Simulation summary

Formula & Case & Theory & Remark & Segregation energy for the energetically preferred site, interstitial solute in bulk Al$_{3}$Sc as reference (negative = stable segregation) [eV] \\
\hline
interstitial C at the coincidence interface of Al3Sc(111) with N-terminated TiN(111) & one solute atom per 0.87 nm², matched at 1:4 surface cells, rotated by 0°, TiN strained by -3.4% and -3.4% & r²SCAN & not checked against measurements; an idealized interface, with no sites tried inside the TiN & -0.12 \\